DFT results

Q: What does MACE-MPA-0 (machine-learned potential) give for the (101) surface of Fe6Co2N (I4/mmm) (16.5 Å film)?
A: The surface energy is 2.46 J/m2.

Q: What does PBEsol give for a neutral P vacancy defect (VP) in Sc$_{4}$PS$_{4}$ (I4/m, tetragonal) (36-atom supercell, referenced to the pure elements)?
A: The defect formation energy is 2.47 eV.

Q: What does SOGGA give for the (010) face of TaSiC$_{2}$ (Cm, monoclinic) (thickness t = 8.1 Å)?
A: The calculated band gap is 0.00 eV.

Q: What does mBEEF give for a neutral Sr-on-Ca antisite (SrCa) in SrCaPt (F$\bar{4}$3m, cubic) (simulation box of 48 atoms)?
A: The calculated gap between filled and empty levels is 0.000 eV.

Q: What does HSE06 give for a neutral Hf-on-Ta antisite (HfTa) (site 2 of 3) in HfTa$_{5}$C$_{6}$ (P4/mmm, tetragonal) (simulation box of 48 atoms)?
A: The density of states within about 0.4 eV of the Fermi level is 0.242 states/eV per atom.

Q: What does r²SCAN+SOC give for a neutral As vacancy in Y6SiAs2Se3 (C2/m) (36-atom cell, from the pure elements) (remark: doubtful: it includes the strain energy of another functional's geometry)?
A: The defect formation energy is 4.35 eV.

Q: What does PBEsol+DMFT give for Ti$_{4}$NbGa$_{3}$ (I4/mcm, tetragonal)?
A: The largest lasting moment of a d shell in the paramagnet is 0.309 μB, the largest instantaneous moment of a d shell is 1.737 μB and the mass enhancement of the quasiparticles is 1.292.

Q: What does HISS give for a (001)-oriented slab of Au$_{2}$Ag$_{3}$Zn$_{6}$ (approximately 10 Å thick, indexed in the ordered unit cell, with Pt on the outermost Au sites)?
A: The calculated band gap is 0.00 eV.

Q: What does r2SCAN give for the (11-20) surface of UCuGe (P-6m2) (6.1 Å film)?
A: The net moment is 1.07 μB/atom.

Task: estimate the r2SCAN result for ZrMnPt$_{2}$ (P4/mmm, tetragonal).
Answer: lattice constant a 4.040 Å and lattice constant c 3.944 Å

Q: What does r2SCAN give for an Ag atom occupying a Cd lattice site (AgCd) (next to 1 Se and 3 Te) in Cd$_{2}$Hg$_{2}$SeTe$_{3}$ (Pm, monoclinic) (substituted fraction x = 1/8)?
A: The substitution energy is 1.47 eV.

Task: estimate the r²SCAN+rVV10 result for a neutral C vacancy defect (VC) in Mn$_{4}$ZnGaC$_{2}$ (P$\bar{6}$m2, hexagonal) (simulation box of 32 atoms).
Answer: density of states within about 0.4 eV of the Fermi level 0.401 states/eV per atom, spin polarisation near the Fermi level -30.07 %, net spin moment of the cell 41.7 μB and largest spin moment on one atom 3.009 μB